DFT results

| Crystal | Space group | Method | Long-wavelength refractive index | Electronic contribution to the dielectric constant | Index of refraction at 589 nm | Static electronic birefringence | Birefringence value (Δn) at λ = 589 nm | Abbe number V_d |
|---|---|---|---|---|---|---|---|---|
| NaTlMnBr4 | P21/m | r2SCAN+U+rVV10 shifted to the HSE06 gap | 1.91 | 3.65 | 1.97 | 0.079 | 0.091 | 22 |